Simulation summary

With r2SCAN, we obtain for InScZnS$_3$ (Cmcm) an electron mass (along a) of 0.56 m_e, an electron mass (along b) of 1.5 m_e and an electron mass (along c) of 3.4 m_e. Calculations on Gd2Co2Br (P-6m2) with r2SCAN yield an electrons per atom (filled shells, Gd 5d) of 2.2, a band centre from the Fermi level (filled shells, Gd 5d) of -2.45 eV, an electrons per atom (filled shells, Gd 4f) of 7.0, a band centre from the Fermi level (filled shells, Gd 4f) of -5.86 eV, an electrons per atom (filled shells, Co 3d) of 7.8 and a band centre from the Fermi level (filled shells, Co 3d) of -2.55 eV. With r2SCAN, we obtain for Zn$_3$Ag (P6$_3$/mmc) an interband ε2 (3 eV) of 16 and an interband ε2 (5 eV) of 2.1. Calculations on LuGd$_2$SbO$_7$ (Imma) with r2SCAN yield a nearest neighbours (Sb–O) of 1.97 Å, a nearest neighbours (Lu–O) of 2.18 Å and a nearest neighbours (Gd–O) of 2.24 Å. Calculations on GaMoTa (I4mm) with r2SCAN yield an elastic constant (C11) of 313 GPa, an elastic constant (C12) of 152 GPa, an elastic constant (C13) of 133 GPa, an elastic constant (C33) of 366 GPa, an elastic constant (C44) of 103 GPa and an elastic constant (C66) of 135 GPa. Calculations on C15H14O7 (P21) with r²SCAN+rVV10 yield a mean Bader charge (C) of 0.49 e, a mean Bader charge (H) of 0.07 e and a mean Bader charge (O) of -1.18 e. Calculations on IrMnCuS$_4$ (Imma) with r2SCAN yield a nearest neighbours (Cu–S) of 2.27 Å, a nearest neighbours (Ir–S) of 2.37 Å and a nearest neighbours (Mn–S) of 2.38 Å. Calculations on Ga$_2$Pt$_8$As (P4/mmm) with r2SCAN yield a unscreened plasma energy of free electrons of 2.72 eV, a lowest plasmon of 21.47 eV, a plasmonic quality −ε1/ε2 at 633 nm of 0.03, a sunlight absorbed by an opaque piece of 38 %, a daylight through a 10 nm film of 10 % and a width of hyperbolic range of 0.00 eV. With r2SCAN, we obtain for Ir$_6$YGe$_4$ (P$\bar{6}$m2) an interband ε2 (0.5 eV) of 34, an interband ε2 (0.75 eV) of 32, an interband ε2 (1 eV) of 28, an interband ε2 (1.25 eV) of 26, an interband ε2 (1.5 eV) of 22 and an interband ε2 (2 eV) of 19. Calculations on Hf2Rh6B (Fm-3m) with r2SCAN yield an absorption of a small sphere in water (400 to 700 nm) of 8.4 μm²/μm³ and an absorption of a small sphere in water (700 to 1350 nm) of 6.0 μm²/μm³. With r²SCAN + SOC, we obtain for Tl2Al2Sb2O7 (P-3m1) a valence spin splitting of 0.00 meV, a valence spin splitting coefficient α of 0.00 eV Å, a conduction spin splitting of 0.00 meV and a conduction spin splitting coefficient α of 0.00 eV Å. Calculations on CuLa$_7$Br$_{12}$ (R$\bar{3}$) with r²SCAN+rVV10 yield a resistivity times mean free path along worst axis of 228 ×10⁻¹⁶ Ω m². Calculations on Nb$_2$TiZr (P4mm) with r2SCAN yield a plasma frequency of 4.57 eV, a rms Fermi velocity of 3.36 ×10⁵ m/s, a resistivity times mean free path of 8.46 ×10⁻¹⁶ Ω m², a lowest plasma frequency of 3.90 eV, a highest plasma frequency of 4.88 eV and a resistivity times mean free path along best axis of 7.48 ×10⁻¹⁶ Ω m². Calculations on Ba2Ir2InSn3 (Cm) with r2SCAN yield a states at Fermi level with spin-orbit coupling of 0.51 per eV per atom. With r2SCAN, we obtain for Ir$_3$TiLa$_2$P$_4$ (P$\bar{4}$m2) a unscreened plasma energy of free electrons of 2.93 eV, a least unscreened plasma energy over polarisations of 0.65 eV, a lowest plasmon of 16.98 eV, a sunlight absorbed by an opaque piece of 51 %, a daylight through a 10 nm film of 30 % and a width of hyperbolic range of 0.00 eV. Calculations on BiBaSe$_3$ (P2$_1$2$_1$2$_1$) with r²SCAN+rVV10 yield a density of 6.40 g/cm³. With r²SCAN+rVV10, we obtain for C$_{12}$H$_{12}$ClNO$_2$S$_3$ (P$\bar{1}$) a mean Bader basin volume (C) of 10.2 Å³, a mean Bader basin volume (H) of 6.0 Å³, a mean Bader basin volume (O) of 17.7 Å³, a mean Bader basin volume (N) of 13.7 Å³, a mean Bader basin volume (S) of 23.9 Å³ and a mean Bader basin volume (Cl) of 31.4 Å³. With r²SCAN+U+rVV10, we obtain for monoclinic AgMnBr3 (C2/m) an energy above hull of 25 meV/atom and a density of 5.04 g/cm³. Calculations on La3Y2Ag3 (Immm) with r2SCAN yield an elastic constant (C11) of 68.8 GPa, an elastic constant (C12) of 38.9 GPa, an elastic constant (C13) of 40.9 GPa, an elastic constant (C22) of 76.5 GPa, an elastic constant (C23) of 28.4 GPa and an elastic constant (C33) of 80.2 GPa. Calculations on Zn$_4$PtPd$_3$La$_2$ (P$\bar{4}$m2) with r2SCAN yield a theoretical band gap of 0.00 eV. With r2SCAN, we obtain for Fe$_5$V (P4/mmm) a volume of 11.9 Å³/atom. With r2SCAN, we obtain for Ir$_4$Ho$_5$Si$_{10}$ (P4/mbm) a resistivity times mean free path along worst axis of 47.1 ×10⁻¹⁶ Ω m². With r2SCAN, we obtain for NiRh2S2 (Ibam) a states at the Fermi level per eV per atom of its element (Ni 3d) of 0.26, a states at the Fermi level per eV per atom of its element (Rh 4d) of 0.29 and a states at the Fermi level per eV per atom of its element (S 3p) of 0.13. Calculations on the 99Ru Mössbauer spectrum of IrRuMn$_2$Ti$_2$Si$_2$ (P$\bar{4}$m2) with r2SCAN yield an isomer shift against Ru metal (Ru) of -0.19 mm/s, a quadrupole coupling (Ru) of 0.00 mm/s, a field gradient Vzz (Ru) of 0.012 ×10²¹ V/m² and a field gradient's asymmetry (Ru) of 0.00. With r2SCAN, we obtain for Ac2AsH2I (P-3m1) a shear modulus of 35.5 GPa, a Young's modulus of 85.8 GPa, a Poisson ratio of 0.21, a density of 7.35 g/cm³, a hydrostatic bulk modulus of 48.5 GPa and a universal anisotropy index of 0.17. With r²SCAN+rVV10 shifted to the HSE06 gap, we obtain for Tl2PuBr6 (P-31m) a theoretical onset above band gap of 0.49 eV, an onset of direct absorption at 10 per μm of 2.86 eV, a direct absorption at 589 nm of 4.6 per μm and an efficiency of an ideal solar cell 0.5 μm thick by direct absorption of 18.2 %. With r2SCAN, we obtain for Fe$_5$VTi$_4$ (P4/mmm) a nearest neighbours (V–Fe) of 2.54 Å and a nearest neighbours (Ti–Fe) of 2.57 Å. With r2SCAN, we obtain for InZnMgSc (Pmmm) an elastic constant (C11) of 83.3 GPa, an elastic constant (C12) of 66.2 GPa, an elastic constant (C13) of 57.0 GPa, an elastic constant (C22) of 128 GPa, an elastic constant (C23) of 9.7 GPa and an elastic constant (C33) of 121 GPa. Calculations on Zr$_2$Hf$_3$Ge$_3$ (P6$_3$/mcm) with r2SCAN yield a plasma frequency of 2.86 eV, a rms Fermi velocity of 3.87 ×10⁵ m/s, a resistivity times mean free path of 24.9 ×10⁻¹⁶ Ω m², a lowest plasma frequency of 2.52 eV, a highest plasma frequency of 3.44 eV and a resistivity times mean free path along best axis of 18.5 ×10⁻¹⁶ Ω m². Calculations on CoScGe (Pnma) with r2SCAN yield an elastic constant (C11) of 196 GPa, an elastic constant (C12) of 45.8 GPa, an elastic constant (C13) of 73.1 GPa, an elastic constant (C22) of 234 GPa, an elastic constant (C23) of 93.8 GPa and an elastic constant (C33) of 198 GPa. Calculations on ZnGeF$_4$ (C2/c) with r²SCAN+rVV10 yield an electron mass within layers of 0.67 m_e, an electron density of states mass of 1.1 m_e, an effective density of conduction states at 300 K of 2.7e+19 per cm³, a distance to the next conduction band of 1.15 eV, a hole mass of 1.0 m_e and a hole mass within layers of 0.92 m_e. With r2SCAN, we obtain for Ca2Pt4AgSn3 (P-4m2) a colour CIELAB (L*) of 80, a colour CIELAB (a*) of 3, a colour CIELAB (b*) of 15 and a colour CIELAB (C*) of 15.